Calculated properties

| compound | symmetry | system | method | remark | result |
|---|---|---|---|---|---|
| Hf2Pb | Cmcm, orthorhombic | using the Ti2Pb cell parameters | HSE06 | doubtful: it relaxed to a cell whose proportions differ from the given one's by over 8% | computed band gap 0.00 eV |
| Sc4AgZn | P4/mmm | - | PBEsol | without LO-TO splitting | highest zone-center phonon frequency 193 cm-1 |
| InMg2Rh3 | Cmmm, orthorhombic | uniaxially strained by -2.25% along [100] | HSE06 | without LO-TO splitting | highest zone-center phonon frequency 319 cm-1 |
| F2IRb | P63/mmc, hexagonal | - | DD-r2SCANH+SOC | - | computed band gap 5.53 eV |